DFT results

| Crystal | Symmetry | Functional | Result |
|---|---|---|---|
| tetragonal barium nickel nitride BaNiN | P4/mmm | DFT-r2SCAN | barium 5p occupation number per atom 6.0; mean energy of the filled barium 5p states measured from the Fermi level -13.49 eV; nickel 3d occupation number per atom 8.6; mean energy of the filled nickel 3d states measured from the Fermi level -2.27 eV; nitrogen 2p occupation number per atom 4.4; mean energy of the filled nitrogen 2p states measured from the Fermi level -3.84 eV |
| cubic potassium chromium bromide K2CrBr6 | Fm-3m | r²SCAN+U+rVV10 | total magnetic moment per atom 0.00 μ_B/atom |
| monoclinic KAuPTe3 | C2/m | r²SCAN+rVV10 | volume per atom 32.7 Å³ per atom |
| orthorhombic Sc-Pt-Ga compound Sc6PtGa5 | Cmmm | DFT-r2SCAN | NN Sc–Pt separation 2.85 Å; NN Sc–Ga separation 2.87 Å |
| trigonal lithium praseodymium antimonide Li3PrSb2 | P-3m1 | DFT-r2SCAN | average QTAIM atomic volume of Li 3.9 Å3; average QTAIM atomic volume of Pr 23.2 Å3; average QTAIM atomic volume of Sb 50.6 Å3 |
| Ba2CeMoO6 | I4/m | r²SCAN+U | ΔH_f -3.06 eV per atom |
| hexagonal hafnium manganese phosphide Hf2Mn12P7 | P-6 | DFT-r2SCAN | average partial charge on hafnium by Bader partitioning 1.72 e; average partial charge on manganese by Bader partitioning 0.52 e; average partial charge on phosphorus by Bader partitioning -1.39 e |
| tetragonal Gd-Au-Sn compound Gd2Au2Sn | P4/mbm | DFT-r2SCAN | partial DOS of Gd 5d states at E_F per eV and Gd atom 0.51; partial DOS of Gd 4f states at E_F per eV and Gd atom 0.043; partial DOS of Au 5d states at E_F per eV and Au atom 0.040; partial DOS of Sn 5s states at E_F per eV and Sn atom 0.035; partial DOS of Sn 5p states at E_F per eV and Sn atom 0.29 |